r2SCAN molecular dynamics predicts that the recoil ejection of SiCl(NH2) from the surface of non-crystalline Si₃N₄ with NH₂ and NH, rearranged, then with added HCl at an areal density of 3.4 nm⁻² (single trajectory, recoil energy 17.62 eV, whole SiCl(NH₂) group kicked along the outward surface normal, 2 Si–N bonds to the surface, group's Si atom 1.89 Å below the topmost atom, 1.16 nm² cell, 0 K) (remark: a learned potential made the glass) has a ΔE_pot at 92.47 fs of 11.14 eV, a ΔE_pot at 110.47 fs of 11.20 eV and a ΔE_pot at 127.6 fs of 9.61 eV. PBE0-D3(BJ)//ωB97X-D3(BJ) gives the gas-phase silylation reaction SiH₃N(CH₃)₂ + Si₂Cl₆ → CH₃N(CH₃)SiH₂SiCl₃ + SiHCl₃ (remark: not checked against measurements) a 298 K reaction enthalpy of -12.1 kJ/mol. harmonic transition-state theory on optB88-vdW//rev-vdW-DF2 gives the dissociation of Ta(CH₃)₃(NH₂)Cl₂* into Ta(CH₃)₃(NH)Cl₂* and H* on N-terminated ε-TaN(10-11) (remark: the same calculation in rev-vdW-DF2 missed its lab check on barriers) a 300 °C reverse rate constant per site at unit coverages, log10(k/s⁻¹) of -14.5. RPBE at r2SCAN's lattice gives the complex formed by a carbon atom occupying an oxygen lattice site and a lithium atom occupying a gallium lattice site in monoclinic Ga₂O₃ (charge +2, at a 6-fold site of Ga, 3-fold site of O and a 4-fold site of O, C1 symmetry, local vibrational mode: the highest of 3, mainly a stretch of O-C) (remark: its lab check passed, but had no case like this; the structure may be metastable in r2SCAN) a ν_harm of 1313 cm⁻¹. LAK on r2SCAN geometries gives Pb-doped Si₃Ge (P-4m2, 1.5×10²¹ cm⁻³, 12.5% of Ge sites substituted) (ordered alloy, neutral dopants in a periodic supercell, undoped r2SCAN lattice parameters, without SOC) (remark: the same calculation in HSE06 missed its lab check) a theoretical ΔE_g on doping (host-like band edges) of -0.235 eV. RPBE gives F diffusion along the coherent interface of Ir(111) with Ru(0001) (matched at 1:1 surface cells, rotated by 0°, Ru strained by 0.5% and 0.5%) (remark: the same calculation in r2SCAN missed its lab check; an idealized interface) an E_a along [-101], with any defect formation energy included of 2.85 eV, an E_a along [1-21], with any defect formation energy included of 2.85 eV, an activation energy in the easiest direction minus the bulk value of 0.05 eV and a segregation-corrected activation energy difference, Q_gb + E_seg − Q_bulk (easiest direction) of -0.26 eV. DD-PBE0 on HSE06 geometries predicts that a cobalt atom occupying a hafnium lattice site in zircon-type HfSiO₄ (net charge +1, spin quantum number 3, approx. C1 local symmetry) (remark: a lower, rearranged state exists; the ground state is unsure) has a summed spin population Σρ(Co) of 3.25 electrons, a summed spin population Σρ(Hf) of -0.02 electrons, a summed spin population Σρ(O) of 2.77 electrons and a summed spin population Σρ(Si) of 0.00 electrons. r2SCAN-D4//ωB97X-D3(BJ) gives the homogeneous gas reaction in which MoOF₄ and Al(C₂H₅)₃ swap ligands to yield MoO(C₂H₅)F₃ and Al(C₂H₅)₂F (remark: not checked against measurements) a 298 K reaction enthalpy of -87.8 kJ/mol. r2SCAN ΔSCF on r2SCAN+rVV10 geometries gives an F atom (bonded to S; F-S 1.66 Å) of intact adsorbed SF4 on amorphous HfO₂ bearing 6.7 OH groups per square nanometer (coverage 0.84 × 10¹⁴ cm⁻²) (remark: its lab check passed, but had no case like this; one small patch, and a learned potential made the glass) a F 1s BE (vs. E_vac of the adsorbate-free surface, one-point calibration to experiment) of 691.59 eV. LDA predicts that (Y, W) co-doped monoclinic ZrO₂ (P21/c) with 6.25% Y and 3.12% W on the cation sites (relaxed lattice parameters and positions (zero stress), one Zr₂₉Y₂WO₆₄ SQS, no configurational averaging) has a tr(ε^S)/3 (static, relative) of 19.9, an ε_min^S (static, smallest principal value) of 16.1, an intermediate principal component of the static permittivity tensor (clamped) of 20.8 and a largest principal static relative permittivity ε^S of 22.9. r2SCAN+rVV10 on r2SCAN geometries predicts that the recoil ejection of Br from the surface of initially bare Ge(100), with buckled dimers (p(2×2)), then modified (added Br: 3.1 per nm²) (kick along the outward normal to the Br atom, which has 1 Br-Ge bond to the surface and is outermost, 1.28 nm² cell at 0 K) (remark: the same calculation in r2SCAN missed its lab check on differences between elements' cohesive energies) has an unrelaxed removal energy of neutral Br (all atoms fixed) of 3.34 eV. HISS predicts that a vacant calcium site in alpha-CaF₂ (spin state with total moment 1 μB for defect charge +1 and 0 μB for defect charge 0) (remark: such values missed their lab check) has a relaxation energy in charge state 0, from the equilibrium geometry of charge state +1 of 3.95 eV. ωB97M-V/SMD//B3LYP-D4 gives aqueous HF₂⁻-mediated cleavage of Si-O in SiF₃-OAl(OH)₃⁻, a cluster mimicking Al silicate (plus 3 explicit H2O, etchant conc. 1 M, proceeding associatively) (remark: this method missed its lab check; continuum solvation is poor at so high a charge; another path, with a much lower barrier, may be taken instead; the metal has fewer neighbors than in many solids, so may react far more easily than its film; the metal may hold too few waters; forms with a further bridge, which can be much lower, were left out) an in vacuo electronic energy contribution to the free energy of activation at 25 °C of 152.3 kJ/mol, a solvation contribution to the Gibbs free energy of activation (implicit solvent, 25 °C) of -197.9 kJ/mol, a zero-point component ΔE_ZPE of the Gibbs activation energy at 25 °C of 17.4 kJ/mol, a thermal enthalpy term in the activation free energy at 25 °C of -5.2 kJ/mol and an entropic contribution (−TΔS‡) to the Gibbs free energy of activation at 25 °C of 68.7 kJ/mol. PBEsol on rescaled r2SCAN geometries gives one hydrogen atom introduced into the amorphous TaC structure (single-cell result, rate-determining transition state of the easiest path percolating through the periodic cell, local environment C 1.76, Ta 1.83, Ta 1.92 Å, without zero-point energy) (remark: not checked against measurements; for H in metallic glasses such barriers are mostly above the measured ones; a learned potential made the glass) an E_a,perm (per atom, vs. H₂ gas) of 0.79 eV and an activation energy for diffusion of 1.26 eV. r²SCAN gives a regular As-As bond near the interface of Al2O3 on As-terminated In0.5Ga0.5As(001) (1.2 Å into the In0.5Ga0.5As from interface 1, the upper As-terminated (001) face of In0.5Ga0.5As against Al2O3, total charge 0, reaction: among the atoms of As-As + NH3, a step that breaks As-Al, O-Al and N-H and forms As-H) (remark: one path at one site in one model; a more direct path may be much lower; not checked against measurements) an energy of the transition state with respect to the neutral site plus free NH₃ of 0.96 eV. HSE06 on r2SCAN+rVV10 geometries predicts that hafnium-doped wurtzite Al₀.₇₅Sc₀.₂₅N (6.25% of the cation sites) with 2.08% compensating cation vacancies ((0001)-oriented film at -3% biaxial strain, single Al₃₂Sc₁₂Hf₃N₄₈ special quasirandom structure, lowest unconstrained polarization-switching path found for 48 formula units) has a theoretical electronic band gap (at the transition state) of 3.64 eV.